DFT results

gas-phase proton-transfer reaction WCl5I + HI → WCl4I2 + HCl | transition-state theory with Eckart tunneling on ωB97M-V//ωB97X-D3(BJ) (remark: this method missed its lab check on rates) | common logarithm of the limiting high-pressure reaction probability per collision at 100 °C: -19.8 | common logarithm of the limiting high-pressure reaction probability per collision at 200 °C: -16.5 | common logarithm of the limiting high-pressure reaction probability per collision at 300 °C: -14.2 | common logarithm of the limiting high-pressure reaction probability per collision at 400 °C: -12.7
oxidative addition IrCl3(g) + H2O(g) → IrH(OH)Cl3(g) | transition-state theory with Eckart tunneling on ωB97M-V//ωB97X-D3(BJ) (remark: this method missed its lab check on rates; may be far slower at low pressure; the pair may be trapped as a complex; strong spin-orbit coupling is left out) | common logarithm of the limiting high-pressure reaction probability per collision at 100 °C: -13.6 | common logarithm of the limiting high-pressure reaction probability per collision at 200 °C: -11.7 | common logarithm of the limiting high-pressure reaction probability per collision at 300 °C: -10.4 | common logarithm of the limiting high-pressure reaction probability per collision at 400 °C: -9.5